DFT results

the gas-phase dissociative electron attachment e⁻ + ZrF(NMe2)2 → ZrF(NMe2) + NMe2⁻ / PBE0-D3(BJ)//ωB97X-D3(BJ) (remark: not checked against measurements; a ground state's spin is unsure) / thermochemical threshold Eth(0 K): 3.54 eV
dissociative electron capture by gaseous CBr2I2 to give CBrI2⁻ and atomic bromine / CCSD(T)//ωB97X-D3(BJ) (remark: not checked against measurements) / thermochemical threshold Eth(0 K): -0.26 eV
fragmentation of an isolated HfCl3(NSi2H6) molecule into HfCl3⁻ and NSi2H6 upon electron attachment / ωB97M-V//ωB97X-D3(BJ) (remark: not checked against measurements) / thermochemical threshold Eth(0 K): 3.68 eV
gas-phase dissociative electron attachment e⁻ + EtCHO → CH2CH2CHO⁻ + H, parent molecule: propanal / ωB97M-V//ωB97X-D3(BJ) (remark: not checked against measurements) / thermochemical threshold Eth(0 K): 3.69 eV
gas-phase dissociative electron attachment e⁻ + Mo(CO)3(CNMe) → Mo(CO)2(CNMe)⁻ + CO, CNMe: methyl isocyanide / ωB97M-V//ωB97X-D3(BJ) (remark: not checked against measurements) / thermochemical threshold Eth(0 K): 0.95 eV
the gas-phase dissociative ionization e⁻ + Ni(C2Me2)(CO)3 → Ni(CO)3⁺ + MeC≡CMe + 2 e⁻, C2Me2: 2-butyne / ωB97M-V//ωB97X-D3(BJ) (remark: not checked against measurements; far from the other functionals; the double hybrid and the other functionals disagree) / thermochemical threshold Eth(0 K): 8.10 eV
the gas-phase dissociative electron attachment e⁻ + RuEt(CO) → RuEt⁻ + CO / CCSD(T)//ωB97X-D3(BJ) (remark: not checked against measurements) / thermochemical threshold Eth(0 K): 1.56 eV
electron-impact cracking of NbO2(OH) gas to NbO(OH)⁺ + O + 2e⁻ / B2GP-PLYP-D3(BJ)//ωB97X-D3(BJ) (remark: not checked against measurements) / thermochemical threshold Eth(0 K): 14.14 eV
the gas-phase dissociative ionization e⁻ + PtCl(CO) → PtCl + CO⁺ + 2 e⁻ / B2GP-PLYP-D3(BJ)//ωB97X-D3(BJ) (remark: not checked against measurements) / thermochemical threshold Eth(0 K): 16.79 eV
the gas-phase dissociative electron attachment e⁻ + SnF2Cl2 → SnFCl2⁻ + F / B2GP-PLYP-D3(BJ)//ωB97X-D3(BJ) (remark: not checked against measurements) / thermochemical threshold Eth(0 K): 0.40 eV
gas-phase dissociative ionization e⁻ + Zr(OMe)4(NH3) → Zr(OMe)3(NH3) + OCH3⁺ (rearranged) + 2 e⁻ / B2GP-PLYP-D3(BJ)//ωB97X-D3(BJ) (remark: not checked against measurements) / thermochemical threshold Eth(0 K): 12.09 eV
NbF5⁻ formation from gaseous NbF5(AsH3) by electron-induced dipolar dissociation with loss of AsH3⁺ / r²SCAN-D4//ωB97X-D3(BJ) (remark: not checked against measurements) / thermochemical threshold Eth(0 K): 8.53 eV
gas-phase dissociative ionization e⁻ + HfCpF → HfCp + F⁺ + 2 e⁻ / ωB97M-V//ωB97X-D3(BJ) (remark: not checked against measurements; spin-contaminated) / thermochemical threshold Eth(0 K): 24.36 eV
gas-phase dissociative ionization e⁻ + Ge(OH)(hfac) → Ge(OH)⁺ + hfac + 2 e⁻, hfac: hexafluoroacetylacetonato / PBE0-D3(BJ)//ωB97X-D3(BJ) (remark: not checked against measurements) / thermochemical threshold Eth(0 K): 11.08 eV
the gas-phase ion-pair formation e⁻ + Co(tBu-dad) → Co⁺ + tBu-dad⁻ + e⁻, tBu-dad: 1,4-di-tert-butyl-1,4-diazabutadiene / ωB97M-V//ωB97X-D3(BJ) (remark: not checked against measurements; a ground state's spin is unsure) / thermochemical threshold Eth(0 K): 9.18 eV
electron-induced loss of a singly charged fluorine cation from gas-phase ZrOF leaving neutral ZrO and 2 free electrons / B2GP-PLYP-D3(BJ)//ωB97X-D3(BJ) (remark: not checked against measurements; a ground state's spin is unsure) / thermochemical threshold Eth(0 K): 23.67 eV
electron-induced loss of a singly charged fluorine cation from gas-phase ZrOF2 leaving neutral ZrOF and 2 free electrons / CCSD(T)//ωB97X-D3(BJ) (remark: not checked against measurements) / thermochemical threshold Eth(0 K): 23.84 eV
the gas-phase dissociative electron attachment e⁻ + NbO(OMe) → NbO⁻ + OCH3 / ωB97M-V//ωB97X-D3(BJ) (remark: not checked against measurements) / thermochemical threshold Eth(0 K): 3.01 eV
electron-impact cracking of Ta(O)H2 gas to TaH2⁺ + O + 2e⁻ / ωB97M-V//ωB97X-D3(BJ) (remark: not checked against measurements) / thermochemical threshold Eth(0 K): 15.75 eV
gas-phase DEA pathway from SiH3(NiPr2) to the fragment anion NiPr2⁻ and its neutral counterpart SiH3 / ωB97M-V//ωB97X-D3(BJ) (remark: not checked against measurements) / thermochemical threshold Eth(0 K): 3.05 eV
gas-phase dissociative ionization e⁻ + InH(OMe)2 → InH(OMe)⁺ + OCH3 + 2 e⁻ / B2GP-PLYP-D3(BJ)//ωB97X-D3(BJ) (remark: not checked against measurements) / thermochemical threshold Eth(0 K): 10.08 eV
gas-phase dissociative electron attachment e⁻ + GeMeI3 → GeI3 + CH3⁻ / ωB97M-V//ωB97X-D3(BJ) (remark: not checked against measurements) / thermochemical threshold Eth(0 K): 2.93 eV
gas-phase dissociative electron attachment e⁻ + SiH2Et2 → SiH2Et + C2H5⁻ / B2GP-PLYP-D3(BJ)//ωB97X-D3(BJ) (remark: not checked against measurements) / thermochemical threshold Eth(0 K): 3.90 eV
the gas-phase dissociative electron attachment e⁻ + WOCl4(NCMe) → WOCl3(NCMe)⁻ + Cl, NCMe: acetonitrile / PBE0-D3(BJ)//ωB97X-D3(BJ) (remark: not checked against measurements; a ground state's spin is unsure) / thermochemical threshold Eth(0 K): 0.72 eV